Computed values

NiAuSn4 (P4/mmm)
functional: r2SCAN
ΔEf: -0.1 eV atom⁻¹

Rh2Au3Zn4 (P-3m1), neutral Au vacancy defect (next to 3 Au, 4 Rh and 7 Zn), supercell size: 36 atoms
functional: r2SCAN
mean radial shift ⟨Δr⟩ of the defect's first neighbours (negative if inward): -0.117 Å
largest displacement of a host atom: 0.301 Å

La2PdCu3Sn4 (C222), Al substituting for Sn (site 2 of 3), 1 in 12
functional: r2SCAN
energy of substitution: -0.1 eV

HfTa3C4 (I4/mmm), neutral Ta vacancy defect (site 2 of 2), 32-atom cell, chemical potentials of the pure elements
functional: r2SCAN+SOC
remark: doubtful: it includes the strain energy of another functional's geometry
defect formation energy: 4.7 eV

Ru6IrAg (P4/mmm), neutral Ir vacancy defect, supercell size: 32 atoms
functional: HSEsol
D(E) averaged from about 0.4 eV below to about 0.4 eV above EF: 1.029 states/eV per atom

Hf4AlGeB2 (Amm2)
functional: PBEsol
D(E) averaged from about 0.4 eV below to about 0.4 eV above EF: 0.600 states/eV per atom

CoAgCu (C2/m)
functional: HSE06
calculated bandgap: 0.0 eV

rock-salt InAs (Fm-3m), neutral In-on-As antisite, 32-atom cell
functional: r2SCAN
mean radial shift ⟨Δr⟩ of the defect's first neighbours (negative if inward): 0.167 Å
largest displacement of a host atom: 0.167 Å

InGa2As2Sb (Cm), (010) surface, 10.5 Å film
functional: r2SCAN
EA: 4.0 eV

TaVIr2Ge2 (Pm), neutral Ir vacancy defect (site 6 of 8), supercell size: 48 atoms
functional: PBEsol
remark: doubtful
calculated widest DOS gap near the Fermi level EF: 0.328 eV

Sr2TcO4 (I4/mmm)
functional: LDA
remark: doubtful: it includes the strain energy of another functional's geometry
ΔEf: -2.7 eV atom⁻¹

Ge5Si2 (Cm), neutral Si vacancy (site 1 of 4), 42-atom cell, Ge-rich
functional: HSE06
remark: doubtful: it includes the strain energy of another functional's geometry
defect formation energy: 3.7 eV